Formula	Symmetry	System	Theory	Remark	Conductance in the ballistic limit [G₀]	Sharvin conductance per unit area [×10¹⁵ S/m²]	Ballistic conductance per unit area relative to bulk	Electrical conductivity normalized to the bulk value for the same constant relaxation time	Majority-spin fraction of the ballistic conductance [%]
TiSi (titanium silicide)	Pnma	free-standing [001] nanowire (d = 0.82 nm), 18-atom Ti9Si9 repeat unit, axial transport at 300 K	r²SCAN	not checked against measurements; magnetic here, unlike the bulk, perhaps spuriously; very sensitive to the Fermi level; a lower magnetic state may have been missed	1.17	0.170	0.732	0.376	49